compound, space group, functional, V/N [Å^3/atom]
CaFe₂Br₆, Pnnm, r2SCAN+U+rVV10, 26.9
NaCuNiF6, R3, DFT-r2SCAN, 11.8
Cr₃NF₅, P1, r2SCAN+U, 12.1
Co5Au, P4/nmm, DFT-r2SCAN, 12.1